Calculated properties

monoclinic Ga2Al2PNSb2 [P2]; DFT (PBEsol); energy of formation: -0.14 eV/atom
GeO2, (001) film, about 7 Å thick, with Sn for the outermost Ge; HSE06@PBE; ionization energy: 7.07 eV
cubic RuTeSe [P2_13]; DFT (r2SCAN); volume: 20.0 Å³/atom
zinc blende magnesium selenide, (110)-oriented surface, 12.6 Å film; HSE06@PBE; electron affinity: 3.17 eV
tetragonal ordered ZrSn0.5Si0.5O4 [I-4m2], (100)-oriented surface, 10.2 Å film; DFT (PBE); electron affinity: 4.30 eV
cubic indium disilicate [Fd-3m]; PBE+D3(BJ); computed band gap: 1.81 eV
rhombohedral FeCo3Si4 [R3]; PET-OMat-S (machine-learned potential); volume: 10.9 Å³/atom
monoclinic GeSi2N4 [P2_1/m]; PW91; computed band gap: 3.74 eV
orthorhombic CoNiSi4 [Pmmn], (100)-oriented surface, 7.6 Å film; DFT (LDA); density of states within about 0.2 eV of the Fermi level: 0.432 states/eV per atom
triclinic ordered Cs0.5K1.5Se2.5S0.5 [P1]; PET-OMAD-S+D3(BJ) (machine-learned potential); volume: 28.0 Å³/atom
ordered Al0.75Ga0.25Te0.5Se0.25S0.25, two-dimensional (2D) nanosheet; PBE0@PBE (remark: doubtful); electron affinity: 3.35 eV
monoclinic NbW3S8 [Cm], two-dimensional (2D) nanosheet, 2 layers; r2SCAN+D3(BJ); cleavage energy: 0.53 J/m2
pyrite-type SiP2 [Pa-3], Sb substituting for Si, 1 in 8; optB86b-vdW (remark: doubtful: it includes the strain energy of another functional's geometry); substitution energy: 1.57 eV
hexagonal ordered Cd0.5Zn0.5S [P6_3mc], (10-10)-oriented surface, 3.5 Å film; PW91; electron affinity: 3.73 eV
monoclinic TaW6 [C2/m], (001)-oriented surface, 7.0 Å film; DFT (PBEsol); work function: 4.14 eV
ilmenite cobalt metatitanate, (0001)-oriented surface, 4.7 Å film; PBEsol+U (remark: doubtful: the cells may be in different spin or electronic states, so their differences needn't come from the stated change); computed band gap: 0.00 eV; vs expt.: bulk CoTiO3 (R-3): band gap = 2.25 eV
zinc blende gallium antimonide, (110)-oriented surface, 11.0 Å film; revPBE; computed band gap: 0.53 eV; vs expt.: bulk GaSb (zincblende, F-43m): band gap = 0.75 eV (300 K)
KFe2As2 [I4/mmm], (101) surface, 3.6 Å film; DFT (PBE); density of states within about 0.2 eV of the Fermi level: 0.646 states/eV per atom; spin polarisation near the Fermi level: -75.76 %; largest spin moment on one atom: 2.146 μB
C1b MnPtSn, manganese-site cobalt (Co_Mn), 1 in 8; DFT (PBEsol); lattice constant a: 6.106 Å; mean distance from the doped site to its 4 nearest neighbours: 2.613 Å; change in volume per atom: -0.696 %
SnSiO4 [Pmn21]; rev-vdW-DF2; computed band gap: 1.76 eV
zinc silicate-II, neutral silicon self-interstitial (Si_i), 28-atom cell; DFT (r2SCAN); largest shift of a host atom: 1.281 Å
orthorhombic YbZrSi2 [Amm2]; MACE-MPA-0 (machine-learned potential) (remark: without LO-TO splitting); top optical phonon: 353 cm-1
Au3Zn (R2), gold-site indium (In_Au) (site 3 of 3), 8.33% In; rSCAN; density of states within about 0.4 eV of the Fermi level: 0.271 states/eV per atom
Si2CGe [Pmn21], (100) surface, 8.4 Å film; DFT (PBE) (remark: doubtful: it includes the strain energy of another functional's geometry); surface energy: 1.02 J/m2